First-principles data

Compound	Symmetry	System	Method	Result	measured
monoclinic PZT 80/20	Cm, monoclinic	-	r2SCAN+rVV10	shear modulus 55 GPa; Young's modulus 146 GPa	-
rhombohedral Sc2Zn2O5	R3m, rhombohedral	-	r²SCAN	bulk modulus B_0 161 GPa	-
Mg4TeSe2S	P-4m2	-	r²SCAN	ΔH_f -1.39 eV/atom	-
monoclinic Ni4LiO5(2 0 1) surface	C2/m, monoclinic	-	r²SCAN	surface energy σ 1.16 J m-2	-
orthorhombic MoTaB3(1 1 1) surface	Cmcm, orthorhombic	-	r²SCAN	surface energy σ 2.38 J m-2	-
cubic Zr3ScN	Pm-3m, cubic	point defect O_i	r²SCAN	O binding energy (one added atom) 5.69 eV; change in cell volume induced by one extra oxygen atom 1.2 Å^3; difference in total cell magnetic moment (with minus without one interstitial O atom) 0.00 μ_B	-
orthorhombic Zn3Sr2O5(1 0 5) surface	Immm, orthorhombic	-	r²SCAN	surface energy σ 0.86 J m-2	-
Th2CI3	Pbcn	(120) surface	r2SCAN+D4	surface energy σ 0.15 J m-2	-
tetragonal AlIr5Sc2B2(3 1 1) surface	P4/mbm, tetragonal	-	r²SCAN	surface energy σ 2.44 J m-2	-
tetragonal RhTiHf4Sb2	I4/mcm, tetragonal	spin polarization neglected	r²SCAN	crystal density 11.47 g/cm³; cohesive energy 5.75 eV/atom; density of states at the Fermi energy 1.135 per eV per atom	-
monoclinic SnCd7Ag16Si8S32	Cm, monoclinic	-	r2SCANh	atomic volume 22.4 Å3/atom	-
monoclinic InAg3Sr2	Cm, monoclinic	-	GGA-PBEsol	shear modulus 16 GPa; Young's modulus 42 GPa	-
tetragonal Au2SrRa4O8	I4/mmm, tetragonal	-	r²SCAN	crystal density 9.19 g/cm³; energy relative to competing phases 51 meV atom⁻¹; cohesive energy 4.41 eV/atom	-
rhombohedral Ca2Li3	R-3m, rhombohedral	-	r²SCAN	magnetic moment 0.00 μ_B/atom	-
chalcopyrite cadmium germanium arsenide	I-42d, tetragonal	point defect O_i	the study of a defect (r2SCAN, against HSE06's band edges)	energy of formation of the defect with the Fermi energy at the gap centre, in the growth limit that favours it 1.32 eV; ΔE_f of the interstitial (E_F at mid-gap, μ of the pure element) -1.32 eV	-
tetragonal Ti6ON2(1 0 3) surface	P42/mnm, tetragonal	-	r²SCAN	WF 3.10 eV	-
orthorhombic Al2Ti	Cmmm, orthorhombic	-	r²SCAN	crystal density 3.59 g/cm³; energy relative to competing phases -16 meV atom⁻¹; cohesive energy 4.42 eV/atom; density of states at the Fermi energy 0.36 per eV per atom	Al2Ti (I41/amd): density 3.512 g/cm³ (X-ray density)
tetragonal ZnAg2GeTe4	I-4, tetragonal	-	r²SCAN	crystal density 5.88 g/cm³; energy relative to competing phases -11 meV atom⁻¹; cohesive energy 2.74 eV/atom	-
Ba2Bi2O5	P21/c	neutral Bi vacancy	r²SCAN	vacancy-induced Δμ_tot 1 μ_B	-
stannite copper zinc silicon sulfide	-	-	r²SCAN	theoretical band gap 1.65 eV	Cu2ZnSiS4 (orthorhombic wurtz-stannite, Pmn21): optical gap 3.25 eV (optical band edge)
monoclinic Ho3Te2Se2	C2/m, monoclinic	-	r2SCAN+rVV10	shear modulus 33 GPa; Young's modulus 82 GPa	-
La4Ga2O	I4/mmm	-	r2SCAN+rVV10	bulk modulus B_0 61 GPa	-
monoclinic Zr32FeTe31	Cm, monoclinic	-	r²SCAN	magnetic moment 0.01 μ_B/atom	-
rhombohedral Ga10ZnO16(0001) surface	R3m, rhombohedral	-	r²SCAN	surface energy σ 0.86 J m-2	-
triclinic Ca5Ge3O11	P-1, triclinic	-	HSE	theoretical smallest direct gap 5.23 eV	-
CaMgSi	Pnma	(101) surface	BEEF-vdW, on RPBE's structures	H adsorption energy (BEEF-vdW) -0.71 eV; CO adsorption energy (BEEF-vdW) -1.13 eV; BEEF-vdW adsorption energy difference E_ads(H) − E_ads(CO) 0.43 eV	-
Ba2YAg5S6	C2/m	-	r2SCAN+rVV10	bulk modulus B_0 62 GPa	-
monoclinic Cd2Ge2AsP3	C2, monoclinic	point defect Cl_i	the study of a defect (r2SCAN, against HSE06's band edges)	energy of formation of the defect with the Fermi energy at the gap centre, in the growth limit that favours it 2.98 eV; ΔE_f of the interstitial (E_F at mid-gap, μ of the pure element) 1.12 eV	-
orthorhombic Hf2MgN	Cmcm, orthorhombic	-	r²SCAN	crystal density 9.79 g/cm³; energy relative to competing phases 112 meV atom⁻¹; cohesive energy 5.71 eV/atom; density of states at the Fermi energy 0.47 per eV per atom	-
tetragonal Sn2Ni2Nd(1 0 2) surface	P4/nmm, tetragonal	spin polarization neglected	r²SCAN	WF 4.07 eV	-
triclinic Hf11N12	P-1, triclinic	dilute F solute	r²SCAN	N-site substitutional solution enthalpy of F -1.76 eV; E_sol(F_N) at the solubility limit 2.95 eV; volume change per F atom substituting for N 3.0 Å^3	-
cubic AuGe32Si31	P-43m, cubic	-	r²SCAN	magnetic moment 0.00 μ_B/atom	-